Within the study of doping limits (r2SCAN, against HSE06's band edges), NaBeSb (#194) is found to have an upper limit of the Fermi level under n-type doping, measured down from the CBM of -0.03 eV and a p-type pinning energy relative to the VBM of -0.41 eV.

Within the study of doping limits (r2SCAN, against HSE06's band edges), RbLiCdO2 (#12) is found to have an upper limit of the Fermi level under n-type doping, measured down from the CBM of 0.193 eV and a p-type pinning energy relative to the VBM of 0.60 eV.

Within the study of doping limits (r2SCAN+rVV10, against HSE06's band edges), Sr2(CN2)F2 (#164) is found to have an upper limit of the Fermi level under n-type doping, measured down from the CBM of 0.08 eV and a p-type pinning energy relative to the VBM of 2.21 eV.

Within the study of doping limits (r2SCAN+rVV10, against HSE06's band edges), AuInSe2 (#121) is found to have an upper limit of the Fermi level under n-type doping, measured down from the CBM of 0.65 eV.

ordered Hg0.75Zn0.25Se (#121) was studied in the study of doping limits (r2SCAN+rVV10, against HSE06's band edges), where its upper limit of the Fermi level under n-type doping, measured down from the CBM equals -0.74 eV and its p-type pinning energy relative to the VBM equals -0.13 eV.

Cu2CdGeSe3S (Cm) was studied in the study of doping limits (r2SCAN, against HSE06's band edges), where its upper limit of the Fermi level under n-type doping, measured down from the CBM equals 0.27 eV, its p-type pinning energy relative to the VBM equals 0.09 eV and its max(n-type doping limit below CBM, p-type doping limit above VBM) equals 0.27 eV.

Within the study of doping limits (r2SCAN+rVV10, against HSE06's band edges), Ba2Ca2P2O (#139) is found to have an upper limit of the Fermi level under n-type doping, measured down from the CBM of -1.41 eV and a p-type pinning energy relative to the VBM of -0.41 eV.

Within the study of doping limits (r2SCAN, against HSE06's band edges), pyrite-type MgTe2 (Pa-3) is found to have an upper limit of the Fermi level under n-type doping, measured down from the CBM of 0.51 eV, a p-type pinning energy relative to the VBM of 0.00 eV and a lower of the two doping limits, each measured into the gap from its band edge of 0.00 eV.

Within the study of doping limits (r2SCAN, against HSE06's band edges), NaErP2S6 (#2) is found to have an upper limit of the Fermi level under n-type doping, measured down from the CBM of 1.46 eV and a p-type pinning energy relative to the VBM of 0.48 eV.

Within the study of doping limits (r2SCAN+rVV10, against HSE06's band edges), MgCdZn2S4 (I-42m) is found to have an upper limit of the Fermi level under n-type doping, measured down from the CBM of 0.03 eV and a p-type pinning energy relative to the VBM of 0.03 eV.

Within the study of doping limits (r2SCAN, against HSE06's band edges), ordered HgSe0.25S0.75 (#31) is found to have an upper limit of the Fermi level under n-type doping, measured down from the CBM of -1.085 eV and a p-type pinning energy relative to the VBM of 0.12 eV.

Within the study of doping limits (r2SCAN+rVV10, against HSE06's band edges), orthorhombic inverse perovskite Ca3SiO (#62) is found to have an upper limit of the Fermi level under n-type doping, measured down from the CBM of -0.45 eV and a p-type pinning energy relative to the VBM of -0.88 eV.

BaZrO3 (#140) was studied in the study of doping limits (r2SCAN, against HSE06's band edges), where its upper limit of the Fermi level under n-type doping, measured down from the CBM equals -0.67 eV and its p-type pinning energy relative to the VBM equals 0.89 eV.

Within the study of doping limits (r2SCAN, against HSE06's band edges), Zn3P2S8 (#118) is found to have an upper limit of the Fermi level under n-type doping, measured down from the CBM of 1.67 eV and a p-type pinning energy relative to the VBM of 0.64 eV.

ordered W0.875Mo0.125Se2 (#187) was studied in the study of doping limits (r2SCAN+rVV10, against HSE06's band edges), where its upper limit of the Fermi level under n-type doping, measured down from the CBM equals -0.96 eV, its p-type pinning energy relative to the VBM equals -1.70 eV and its lower of the two doping limits, each measured into the gap from its band edge equals -1.70 eV.

LaAgCdP2 (#156) was studied in the study of doping limits (r2SCAN, against HSE06's band edges), where its upper limit of the Fermi level under n-type doping, measured down from the CBM equals 0.349 eV and its p-type pinning energy relative to the VBM equals 0.21 eV.

Within the study of doping limits (r2SCAN+rVV10, against HSE06's band edges), CdSnSbAs (Cc) is found to have an upper limit of the Fermi level under n-type doping, measured down from the CBM of -0.58 eV, a p-type pinning energy relative to the VBM of -0.13 eV and a lower of the two doping limits, each measured into the gap from its band edge of -0.58 eV.

ordered Sr0.75Ca0.25O (#221) was studied in the study of doping limits (r2SCAN, against HSE06's band edges), where its upper limit of the Fermi level under n-type doping, measured down from the CBM equals 0.566 eV and its p-type pinning energy relative to the VBM equals 0.27 eV.

ZnAlAsSe (#160) was studied in the study of doping limits (r2SCAN+rVV10, against HSE06's band edges), where its upper limit of the Fermi level under n-type doping, measured down from the CBM equals 0.58 eV, its p-type pinning energy relative to the VBM equals 0.36 eV and its lower of the two doping limits, each measured into the gap from its band edge equals 0.36 eV.

Within the study of doping limits (r2SCAN+rVV10, against HSE06's band edges), Cu2InGaTe2Se2 (C2) is found to have an upper limit of the Fermi level under n-type doping, measured down from the CBM of 0.372 eV and a p-type pinning energy relative to the VBM of -0.30 eV.

Within the study of doping limits (r2SCAN, against HSE06's band edges), CdInAlO4 (Cmcm) is found to have an upper limit of the Fermi level under n-type doping, measured down from the CBM of -0.36 eV and a p-type pinning energy relative to the VBM of 1.38 eV.

SrTeO4 (#60) was studied in the study of doping limits (r2SCAN+rVV10, against HSE06's band edges), where its upper limit of the Fermi level under n-type doping, measured down from the CBM equals 0.02 eV and its p-type pinning energy relative to the VBM equals 1.18 eV.

Within the study of doping limits (r2SCAN, against HSE06's band edges), Ba3(AsO4)2 (#166) is found to have an upper limit of the Fermi level under n-type doping, measured down from the CBM of 1.46 eV and a p-type pinning energy relative to the VBM of 1.38 eV.

B20 RuGe was studied in the study of doping limits (r2SCAN, against HSE06's band edges), where its upper limit of the Fermi level under n-type doping, measured down from the CBM equals 0.01 eV, its p-type pinning energy relative to the VBM equals -1.24 eV and its lower of the two doping limits, each measured into the gap from its band edge equals -1.24 eV.

Sr3TeO4I2 (#38) was studied in the study of doping limits (r2SCAN, against HSE06's band edges), where its upper limit of the Fermi level under n-type doping, measured down from the CBM equals 1.06 eV and its p-type pinning energy relative to the VBM equals 0.99 eV.

Ga3AlN4 (Pm) was studied in the study of doping limits (r2SCAN, against HSE06's band edges), where its upper limit of the Fermi level under n-type doping, measured down from the CBM equals -0.85 eV, its p-type pinning energy relative to the VBM equals 0.29 eV and its lower of the two doping limits, each measured into the gap from its band edge equals -0.85 eV.

Na2CeO3 (#15) was studied in the study of doping limits (r2SCAN, against HSE06's band edges), where its upper limit of the Fermi level under n-type doping, measured down from the CBM equals 0.11 eV and its p-type pinning energy relative to the VBM equals 1.36 eV.

Within the study of doping limits (r2SCAN, against HSE06's band edges), SmAlO3 perovskite is found to have an upper limit of the Fermi level under n-type doping, measured down from the CBM of 0.74 eV and a p-type pinning energy relative to the VBM of 0.90 eV.

Within the study of doping limits (r2SCAN, against HSE06's band edges), Zn2Sn2Sb3P (C2) is found to have an upper limit of the Fermi level under n-type doping, measured down from the CBM of -0.04 eV and a p-type pinning energy relative to the VBM of -0.31 eV.

Within the study of doping limits (r2SCAN, against HSE06's band edges), HgIn2SnP4 (#121) is found to have an upper limit of the Fermi level under n-type doping, measured down from the CBM of -0.31 eV and a p-type pinning energy relative to the VBM of 0.73 eV.

TlBiP2S6 (#4) was studied in the study of doping limits (r2SCAN+rVV10, against HSE06's band edges), where its upper limit of the Fermi level under n-type doping, measured down from the CBM equals 0.88 eV and its p-type pinning energy relative to the VBM equals 0.59 eV.

Within the study of doping limits (r2SCAN, against HSE06's band edges), beta-Cu2HgI4 (I-42m) is found to have an upper limit of the Fermi level under n-type doping, measured down from the CBM of 0.87 eV and a p-type pinning energy relative to the VBM of 0.28 eV.